BEEF-vdW run on rhombohedral NiCo4Ge2 (R-3m, rhombohedral) finished: N(E) within ~0.2 eV of E_F = 0.942 states/eV per atom, electron spin polarization in an energy window around E_F = -34.47 %, largest on-site spin moment = 0.634 Bohr magnetons
MACE-MPA-0 (machine-learned potential) run on rhombohedral BaBi2Al2O7 (R32, rhombohedral) finished: average volume per atom = 18.7 A^3/atom
r²SCAN run on rhombohedral SrB2PbO6 (R-3, rhombohedral), (0001) biaxial strain, ε = -1.5% finished: average volume per atom = 12.6 A^3/atom
GGA-PBEsol run on tetragonal Eu2STe (P4/mmm, tetragonal) finished: N(E) within ~0.2 eV of E_F = 2.108 states/eV per atom, average band velocity magnitude at E_F = 0.581 10⁵ m/s, electron spin polarization in an energy window around E_F = 94.66 %, largest on-site spin moment = 6.582 Bohr magnetons